Computed values

## CrRh6Pd (P4/mmm)
TASK results
remark: doubtful
total magnetic moment per atom: 0.0 Bohr magnetons per atom

## CuMnBiSe3 (P21/m), (1 0 0) facet, 15.1 Å slab
HLE16 results
remark: not the ground state
total magnetic moment per atom: 0.8 Bohr magnetons per atom

## FeCo2Pt, (100) film, ~7 Å thick, outermost Fe replaced by Mn
PBEsol results
total magnetic moment per atom: 1.8 Bohr magnetons per atom

## SrV3O8 (C2/m), (1 1 0) facet, 4.7 Å slab
HISS results
total magnetic moment per atom: 0.1 Bohr magnetons per atom